First-principles data

With PBE, we obtain for C$_{2}$SiZr (space group P3m1, #156) (P3m1-type order, 38% pairs of dissimilar atoms) a theoretical band gap of 0.21 eV.

With PBE, we obtain for La$_{2}$O$_{2}$Se (space group P-3m1, #164) (+2% strain along [0001], no Poisson relaxation) a hole mass (harmonic mean over directions) of 0.936 m_e.

As measured, CdS4Sc2 (Fd-3m) has a band gap of 2.3 eV (spinel). Calculations on CdS$_{4}$Sc$_{2}$ thiospinel with HSE06 yield a theoretical smallest direct gap of 1.949 eV.

Calculations on In$_{2}$PSb (space group R-3m, #166) ((0001) in-plane biaxial strain of +1%) with LAK yield a theoretical band gap of 0.00 eV.

Calculations on BaSnPCl (space group R3m) with PBEsol yield a density of 4.346 g/cm³, a mean distance to the nearest neighbour of 2.904 Å, a lattice constant a of 4.239 Å, a lattice constant c of 23.75 Å and a mean distance from the Ba site to its 6 nearest neighbours of 3.091 Å.

With r2SCAN, we obtain for CLi$_{6}$S (space group P-6m2, #187) a density of states within about 0.2 eV of the Fermi level of 0.089 states/eV per atom.

Calculations on SnAl2SiO6 (space group R3) with HSE06@PBE yield a theoretical smallest direct gap of 3.436 eV.

Calculations on hcp V (space group P6$_{3}$/mmc, #194) with r2SCAN (remark: doubtful) yield a mean Fermi velocity of 3.132 10⁵ m/s.